Computed values

According to DFT-r2SCAN, Sr8Ru4WTeO24 (space group C2/m) has a formation energy of -2.24 eV per atom.
At the r²SCAN+U level, Au5VO4 (space group P-1) shows a density of 10.87 g/cm³, an energy above competing phases of 46 meV/atom and a states at Fermi level of 0.11 per eV per atom.
According to DFT-HSE06, Sr3IrO5 (space group C2/c) has a computed least direct gap of 1.50 eV and a density of 6.78 g/cm³.
Experimentally, Ni3Bi2S2 (parkerite, Pmc21) has a density of 8.4 g/cm³. At the r²SCAN+rVV10 level, Ni3Bi2S2 (space group Pmmn) shows a density of 8.73 g/cm³, a cohesive energy of 4.03 eV/atom and a states at Fermi level of 0.285 per eV per atom.
At the r²SCANh level, Cs2BiCu3S4 (space group P2_1/m) shows a computed band gap of 1.37 eV.
At the r²SCAN+U level, Mn2Ti3N5 (space group P4/mmm) shows a largest atomic moment of 3.73 μB, a magnetisation of 0.24 T, a size of the spin polarisation at Fermi level of 5 % and a lead of parallel spins over the best other order of -12 meV per magnetic atom.
According to r²SCAN+U, Li2V3O5 (space group C2/m) has a shear modulus of 104 GPa and a Young's modulus of 253 GPa.
At the DFT-PBEsol level, the (0001) face of hexagonal Mn5Ge3 shows a work function of 3.86 eV.